Computed values

Compound; Symmetry; System; Functional; Result; experimental value
trigonal LaYCu2O4; P-3m1; superlattice with 1/1 periodicity; HSE06; "density 5.197 g/cm³; mean distance to the nearest neighbour 1.955 Å; lattice constant a 3.680 Å; lattice constant c 11.41 Å; mean distance from Y to its 6 nearest neighbours 2.331 Å; mean distance from La to its 6 nearest neighbours 2.397 Å"; -
trigonal In3GaP4; P3m1; -; r2SCAN; "density 4.581 g/cm³; mean distance to the nearest neighbour 2.481 Å; lattice constant a 4.087 Å; lattice constant c 13.49 Å; mean distance from the P site to its 4 nearest neighbours 2.512 Å"; -
monoclinic Cs2LiAg3F6; C2; -; r2SCAN; "density 5.573 g/cm³; mean distance to the nearest neighbour 2.266 Å; lattice constant a 6.036 Å; lattice constant b 11.63 Å; lattice constant c 6.096 Å; β of the conventional cell 98.46 °"; -
hexagonal SrRhP; P63/mmc; -; r2SCAN; "density 5.713 g/cm³; mean distance to the nearest neighbour 2.634 Å; lattice constant a 4.010 Å; lattice constant c 9.247 Å; mean distance from the Rh site to its 3 nearest neighbours 2.315 Å"; -
rhombohedral PtTe; R3m; -; r2SCAN; "density 11.86 g/cm³; mean distance to the nearest neighbour 2.629 Å; lattice constant a 11.08 Å; lattice constant c 3.825 Å; mean distance from the Pt site to its 7 nearest neighbours 2.762 Å"; -
LuSF; Cmcm; -; r2SCAN; "density 7.822 g/cm³; mean distance to the nearest neighbour 2.447 Å; mean distance from Lu to its 3 nearest neighbours 2.219 Å"; LuSF (hexagonal β, P63/mmc): density = 6.73 g/cm³ (X-ray density)
rhombohedral V3N2; R-3c; -; r2SCAN; "density 6.182 g/cm³; mean distance to the nearest neighbour 1.963 Å; lattice constant a 4.858 Å; lattice constant c 14.26 Å; mean distance from the V site to its 4 nearest neighbours 2.002 Å"; -
tetragonal CuAuIn2Te4; I-4; -; r2SCAN; "density 6.534 g/cm³; mean distance to the nearest neighbour 2.666 Å; lattice constant a 6.331 Å; lattice constant c 12.69 Å; mean distance from Au to its 4 nearest neighbours 2.741 Å; mean distance from Cu to its 4 nearest neighbours 2.585 Å"; -
Ta4ON; I-4m2; -; r2SCAN; "density 15.83 g/cm³; mean distance to the nearest neighbour 2.182 Å; lattice constant a 4.418 Å; lattice constant c 8.104 Å; mean distance from the O site to its 6 nearest neighbours 2.212 Å"; -
tetragonal LaTi2Zn4; I4/mmm; -; r2SCAN; "density 6.622 g/cm³; mean distance to the nearest neighbour 2.707 Å; lattice constant a 7.079 Å; lattice constant c 4.967 Å; mean distance from the Zn site to its 11 nearest neighbours 2.882 Å"; -
hexagonal Zr4B2SnGe; P-6m2; -; r2SCAN; "density 6.449 g/cm³; mean distance to the nearest neighbour 2.547 Å; lattice constant a 3.467 Å; lattice constant c 14.29 Å; mean distance from the Zr site to its 3 nearest neighbours 2.393 Å"; -
tetragonal MnFe3Ag2Al6; I4mm; -; PBEsol; "density 6.329 g/cm³; mean distance to the nearest neighbour 2.513 Å; lattice constant a 4.027 Å; lattice constant c 19.41 Å; mean distance from Fe to its 8 nearest neighbours 2.462 Å; mean distance from Mn to its 8 nearest neighbours 2.517 Å"; -
AlScZr2; Pmm2; -; r2SCAN; "density 4.944 g/cm³; mean distance to the nearest neighbour 3.041 Å; lattice constant a 3.185 Å; lattice constant b 4.116 Å; lattice constant c 6.518 Å; mean distance from the Al site to its 12 nearest neighbours 3.092 Å"; -
rhombohedral PbSe; R-3m; -; r2SCAN+rVV10; "density 7.487 g/cm³; mean distance to the nearest neighbour 2.803 Å; lattice constant a 4.133 Å; lattice constant c 25.74 Å; mean distance from the Pb site to its 3 nearest neighbours 2.803 Å"; PbSe (rock salt, Fm-3m): density = 8.26 g/cm³
monoclinic YInSb2S8; C2/m; -; r2SCAN+D3(BJ); "density 4.114 g/cm³; mean distance to the nearest neighbour 2.551 Å; lattice constant a 11.78 Å; lattice constant b 7.400 Å; lattice constant c 8.774 Å; β of the conventional cell 132.0 °"; -
tetragonal CdZnS2; I-42d; -; r2SCAN; "density 4.511 g/cm³; mean distance to the nearest neighbour 2.391 Å; lattice constant a 5.661 Å; lattice constant c 11.12 Å; mean distance from the Cd site to its 4 nearest neighbours 2.540 Å"; -